[PBEsol] hexagonal WO3 (No. 191) (remark: doubtful: it includes the strain energy of another functional's geometry): total energy with respect to the P4/ncc structure = 13.48 meV atom⁻¹
[r2SCAN] WSe3 (No. 129) (remark: doubtful: it includes the strain energy of another functional's geometry): total energy with respect to the P4/ncc structure = 281.2 meV atom⁻¹